Computed values

We ran r2SCAN+rVV10 on trimethoxy(propyl)silane adsorbed on bare molybdenum(110) (1.12 nm² of surface per supercell) (remark: the adsorbed molecule has a nearly broken bond) and found that its closest Si···Mo contact, Si of the molecule to Mo of the surface is 2.60 Å, its closest O···Mo contact, O of the molecule to Mo of the surface is 2.15 Å, its largest relative Si–O bond length change (elongation) in the adsorbed molecule is 22 % and its sum of the Bader net atomic charges over the adsorbed molecule is -0.93 e.